Simulation summary

| Crystal | System | Theory | net spin magnetization summed over all C sites [electrons] | net spin magnetization summed over all N sites [electrons] | net spin magnetization summed over all Si sites [electrons] |
|---|---|---|---|---|---|
| 4H-silicon carbide | nitrogen-for-carbon substitution adjacent to a carbon-on-silicon antisite defect, 4H polytype, C(h) and Si(k) sites, q = 0, S = 1/2, symmetry ~Cs | r2SCAN on HSE06 geometries | 0.73 | 0.02 | 0.24 |